Calculated properties

silicon nitride (Si$_3$N$_4$) in P6$_3$/m, isostructural with β-Si$_3$N$_4$, under isotropic in-plane tensile strain parallel to (10$\bar{1}$0), unconstrained in the perpendicular direction; r2SCAN; d(Si–N) of the most stretched bond at biaxial strain ε = 10%: 1.872 Å; d(Si–N) of the most stretched bond at biaxial strain ε = 12%: 1.903 Å; d(Si–N) of the most stretched bond at biaxial strain ε = 13%: 1.918 Å; d(Si–N) of the most stretched bond at biaxial strain ε = 13.5%: 1.924 Å
gas-phase electron–IrBr$_4$ collision process yielding the IrBr$_3$⁺ fragment ion, a neutral Br atom and 2 free electrons; r²SCAN-D4//ωB97X-D3(BJ) (remark: not checked against measurements; a ground state's spin is unsure); thermodynamic threshold (T = 0 K): 10.89 eV
perovskite modification of SrTiO$_3$, (001) film clamped to the lattice of SrNbO3, space group Ima2, pseudocubic axes a ≤ b, single domain at 0 K and fixed strain; LDA (remark: the same calculation in r2SCAN+rVV10 missed its lab check; the cell is polar, so this may be a frozen ferroelectric's response; omits the quantum motion that keeps real SrTiO3 non-polar); large-signal out-of-plane permittivity over ±1 MV/cm: 57.6; induced polarization along the film normal at E = 1 MV/cm: 5.02 μC/cm²; energy density ∫E dP on charging to 1 MV/cm along the surface normal: 2.48 J/cm³
bare Co(0001), reaction WCl5 → WCl4* + Cl*, 0.84 nm² cell; rev-vdW-DF2//r²SCAN+rVV10 (remark: r2SCAN+rVV10 missed its lab check on barriers); ΔE‡ relative to the separated reactants: -3.64 eV
surface reaction SiF$_2$I* → SiF$_2$* + I* on the Ni-terminated δ-Ni$_2$Si(100) surface (axes b < a < c); rev-vdW-DF2 (remark: not checked against measurements; a bond is so stretched that an adsorbate may be little more than its pieces); reaction energy relative to isolated adsorbed species, without coadsorbate interactions: -0.14 eV
In in place of one Pt atom 4.6 Å below the Pt(111) surface; rev-vdW-DF2 (remark: this method missed its lab check on pure metals); substitution energy of In for Pt (In referenced to gas-phase InH$_3$ minus 3/2 H$_2$, Pt to solid Pt): -3.43 eV
vanadium and nitrogen co-doped monoclinic HfO$_2$ (P21/c) with cation-site and anion-site dopant fractions of 3.12% and 1.56% respectively, zero stress, one Hf$_{31}$VO$_{63}$N special quasirandom structure (SQS); HSE06 (remark: not checked against measurements); short lattice constant of the pseudocubic cell: 5.124 Å; intermediate pseudo-cubic cell parameter: 5.161 Å; longest pseudocubic lattice constant: 5.300 Å
HF adsorbed on fluorinated anatase TiO2(001), with 4.7 terminal F per nm², molecular adsorbate, areal density 0.78 nm⁻²; HSE06-D3//r²SCAN+rVV10 (remark: not checked against measurements; the real surface's reconstruction is left out); energy of adsorption, negative when adsorption is favorable: -0.34 eV
adsorbed cyclo[C(CH$_2$CH$_3$)(SiH$_3$)CHCHCHCH] on the Si-terminated CoSi$_2$(111) surface; rev-vdW-DF2 (remark: this method missed its lab check); E$_{ad}$ (negative = bound): -0.59 eV; ΔE$_f$ (vs. CH$_4$(g), SiH$_4$(g), H$_2$(g)): 6.62 eV
reactant complex for gas-phase abstraction from RhCl(CO)$_2$ by SiCl$_3$ to give Rh(CO)$_2$ and SiCl$_4$, spin multiplicity 2; r²SCAN-D4//ωB97X-D3(BJ) (remark: not checked against measurements); enthalpy change from the free reactants at 298 K: -168.6 kJ mol⁻¹
transfer of one oxygen atom from HCOOH* to the surface, leaving CHOH*, on Ru(0001) initially covered with 1.3 EtCp groups/nm², slab area 1.59 × 10⁻¹⁴ cm² per cell; r²SCAN+rVV10//rev-vdW-DF2 (remark: the same calculation in rev-vdW-DF2 missed its lab check on clean surfaces' barriers; an adsorbed state may be short-lived); E$_a$,rev (from separately adsorbed products): 1.31 eV
gas-phase reaction Ga(NMe2)2(OH) → Ga(NMe2)2 + OH; a collision-limit estimate on PBE0-D3(BJ) (remark: not checked against measurements); upper-limit estimate of log10(k$_∞$ / s⁻¹) at T = 200 °C: -28.5; upper-limit estimate of log10(k$_∞$ / s⁻¹) at T = 300 °C: -20.4; upper-limit estimate of log10(k$_∞$ / s⁻¹) at T = 400 °C: -14.8
diamond cubic silicon in Fd$\bar{3}$m, substitutional cadmium dopant ($\mathrm{Cd_{Si}}$), charge 0, spin 1, about C3v symmetry, nucleus: Si with 3 Si at 2.33 Å and 1 Cd at 2.47 Å, 4.18 Å from the atom with the most spin; r²SCAN on HSE06 geometries (remark: the ground state is unsure); net unpaired spin inside the atomic Voronoi polyhedron: 0.009 electrons
wurtzite GaN with 16.7% Zn and 16.7% Zr on the cation sublattice, (0001) film, +2% biaxial strain, one Ga$_{32}$Zn$_8$Zr$_8$N$_{48}$ SQS, single-domain; PBEsol (remark: not checked against measurements); 33 component of the piezoelectric stress tensor e: 2.33 C/m²; 31 component of the piezoelectric stress tensor e: -0.34 C/m²; 15 component of the piezoelectric stress tensor e: -0.17 C/m²; effective thin-film piezoelectric coefficient e$_{31}$,f: -1.43 C/m²
gaseous 1,3,5-C6H3F3, name: 1,3,5-trifluorobenzene; B2GP-PLYP-D3(BJ)//ωB97X-D3(BJ) (remark: the ion is at best metastable); adiabatic electron affinity: -0.60 eV
m-hafnia, hydrogen interstitial ($\mathrm{H_{i}}$), charge 0, spin 1/2, about C1 symmetry, nucleus: O with 3 Hf at 2.04 to 2.14 Å and 1 H at 2.20 Å, 2.2 Å from the atom with the most spin; r²SCAN on HSE06 geometries (remark: this charge is never the stable one); net unpaired spin inside the atomic Voronoi polyhedron: 0.062 electrons
transformation of SiF$_3$(OAs(OH)$_2$) into SiF$_4$ and As(OH)$_3$ by reaction with HF under aqueous conditions, 1 M undissociated species in pure water, implicit solvent only; LC-ωPBE-D3(BJ)/SMD//B3LYP-D4 (remark: checked against only a few measurements; the continuum hydrates HF too weakly); change in Gibbs energy on reaction at 25 °C: -12.7 kJ mol⁻¹
wurtzite Al$_{0.67}$Sc$_{0.33}$N(0001) film sandwiched between two Mo(110) electrodes under short-circuit boundary conditions, 10 cation planes thick, ordered alloy with zigzag chains of the rarer cation, bcc Mo strained to fit the film, abrupt single-domain model, planes counted from the interface that the polarization points away from; r²SCAN+rVV10 (remark: not checked against measurements); Fermi-level density of states of cation layer 7: 0.00026 per eV per cation; Fermi-level density of states of cation layer 8: 0.0013 per eV per cation; Fermi-level density of states of cation layer 9: 0.012 per eV per cation; Fermi-level density of states of cation layer 10: 0.055 per eV per cation
bare α-Al2O3(0001), C atom (bonded to H and 2 C) of intact adsorbed thiophene, coverage 0.73 per nm²; r²SCAN ΔSCF on r²SCAN+rVV10 geometries (remark: its lab check passed, but had no case like this); E$_B$(C 1s) (adsorbate-free surface E$_{vac}$ = 0, calibrated to one experimental line): 290.56 eV
alpha-quartz SiO2 in P3221, Al on Si's site next to N on O's site, charge +1, spin 1/2, about C1 symmetry, nucleus: Si with 3 O at 1.59 to 1.63 Å and 1 N at 1.82 Å, 1.82 Å from the atom with the most spin; HSE06; net unpaired spin inside the atomic Voronoi polyhedron: 0.008 electrons; integrated s spin density inside the atomic PAW sphere: -0.002 electrons; p-orbital spin population in the atom's PAW sphere: -0.004 electrons; d-orbital spin population in the atom's PAW sphere: 0.004 electrons
(101) twin in NiSi (MnP prototype); PBEsol (remark: not checked against measurements; a lower structure may exist); grain-boundary energy, γ$_{GB}$: 0.587 J/m2
wurtzite-structure GaN with 33.3% of its cation sites occupied by Y, (0001)-oriented film at 0% biaxial strain, single Ga$_{32}$Y$_{16}$N$_{48}$ special quasirandom structure; PBEsol (remark: not checked against measurements); cell length a: 3.397 Å; lattice constant c: 5.293 Å
amorphous In-Ga-Zn oxide (In:Ga:Zn = 1:4:1), O atom (bonded to 3 Ga at 1.81 to 1.94 Å), defect-free, quenched sample 1; LAK on r²SCAN geometries (remark: such values missed their lab check; a learned potential made the glass); ¹⁷O quadrupolar coupling constant C_Q: 4.60 MHz
molybdenum (Mo) in Im$\bar{3}$m, kink in the step along [1-11] on the (110) surface, modeled as a stepped and kinked (15 10 $\bar{3}$) surface, not reconstructed, inter-kink distance = 9.9 Å, terrace width = 8.7 Å; PBEsol; decrease in kink formation energy upon structural relaxation: 87 meV; number of missing neighbors within 3.25 Å per kink, in excess of those of the straight step: 0.67
O substitutional at the Se site of freestanding single-layer GaSe; HSE06 (remark: such sites, shapes and spins missed their lab check); net magnetic moment from spin at q = 0: 0.0 μ_B; nearest-neighbor distance of the O atom (to Ga) in the 0 charge state: 1.96 Å; Bader charge on O (q = 0): -1.31 e; net magnetic moment from spin at q = -1: 1 μ_B; nearest-neighbor distance of the O atom (to Ga) in the -1 charge state: 1.96 Å; Bader charge on O (q = -1): -1.31 e
gaseous c-Si6H12, name: cyclohexasilane; CCSD(T)//ωB97X-D3(BJ); vertical ionization energy: 9.54 eV; adiabatic IP: 8.85 eV; adiabatic electron affinity: 0.15 eV
amorphous In-Ga-Zn oxide (In:Ga:Zn = 5:1:3), In atom (neighbours O at 2.05, 2.13, 2.13, 2.14 and 2.33 Å; nearest metal Zn at 2.89 Å; 2.25 Å from the defect) at an O vacancy (charge +1; the missing O was bonded to 3 In and 1 Zn; nearest metals Zn at 1.9 Å, In at 2.1 Å, In at 2.2 Å, In at 2.8 Å and Zn at 3.0 Å); r2SCAN (remark: not checked against measurements; a learned potential made the glass; it may ionize in a larger cell; this method's Ga and In couplings were 30 to 70% too small in two measured radicals; the isotropic part lacks core polarization; this form is never the stable one in HSE06); ¹¹⁵In hyperfine tensor average (A$_{xx}$ + A$_{yy}$ + A$_{zz}$)/3: 149 MHz; smallest-magnitude principal value of the ¹¹⁵In hyperfine tensor: 144 MHz; ¹¹⁵In HFCC (intermediate-magnitude principal component): 145 MHz; principal ¹¹⁵In hyperfine coupling constant of greatest magnitude: 158 MHz
single Ir adatom at an A-type step on Ir(111) with 50% Ru in the edge row, at every other site; RPBE (remark: the same calculation in r2SCAN+rVV10 missed its lab check on barriers; the added element's arrangement is assumed); E$_a$ for hopping on the upper terrace: 0.494 eV; E$_d$ for hopping along the lower side of the step edge: 1.171 eV; downhill hopping barrier across the step, from the upper edge: 0.431 eV; Ehrlich–Schwoebel barrier for hopping (step-descent saddle energy minus terrace saddle energy): -0.383 eV; E$_a$ for step descent by exchange (initial state at the upper step edge): 0.335 eV; ESB for descent by exchange (descent transition state relative to terrace transition state): -0.479 eV
the gas-phase ion-pair formation e⁻ + Ir(MeCp)(C4H6) → Ir(C4H6)⁺ + MeCp⁻ + e⁻, ligand: butadiene; ωB97M-V//ωB97X-D3(BJ) (remark: not checked against measurements); thermodynamic threshold (T = 0 K): 10.13 eV
hexagonal lanthana in P$\bar{3}$m1, complex of a germanium-for-lanthanum substitution and an oxygen vacancy defect ($\mathrm{Ge_{La}}$–$\mathrm{Vac_{O}}$), most favourable atomic arrangement for each defect charge; r2SCAN (remark: not checked against measurements); defect relaxation volume in charge state -1 at E$_F$ = E$_{VBM}$: 5.2 Å3; relaxation volume in charge state -1 with the Fermi level at the conduction band minimum: 4.9 Å3; rate of change of the formation energy with equibiaxial tensile strain in (001), charge -1, Fermi level at the top of the valence band: -65 meV/%; strain derivative of the defect formation energy for uniaxial stress along [100] (tensile strain positive), charge state -1, E$_F$ at the VBM, minimum over defect orientations: -23 meV/%; maximum strain derivative of the defect formation energy over orientations, uniaxial tension along [100], charge state -1, Fermi level at the VBM: -6 meV/%
a-Mo$_{30}$Si$_{45}$O$_{25}$, structure obtained by quenching the liquid; r²SCAN on PBEsol geometries (remark: its elements have begun to separate, so it may depend on the cell's size; a learned potential made the glass); approximate Mo contribution to the projected density of states at the Fermi level: 89 %; approximate Si contribution to the projected density of states at the Fermi level: 9 %; approximate O contribution to the projected density of states at the Fermi level: 2 %
c-boron nitride, complex of a carbon-for-boron substitution and a boron vacancy defect ($\mathrm{C_{B}}$–$\mathrm{Vac_{B}}$), charge state -2; r2SCAN; Bader atomic charge at a single N site (distance to defect centre: 0.9 Å): -1.74 e; ⟨q$_{Bader}$⟩ over 2 N atoms at 2.0 Å from the defect centre: -1.78 e; ⟨q$_{Bader}$⟩ over 2 N atoms at 2.1 Å from the defect centre: -2.20 e; ⟨q$_{Bader}$⟩ over 2 B atoms at 2.1 Å from the defect centre: 2.20 e; ⟨q$_{Bader}$⟩ over 2 B atoms at 2.2 Å from the defect centre: 2.20 e; Bader atomic charge at a single N site (distance to defect centre: 2.7 Å): -1.81 e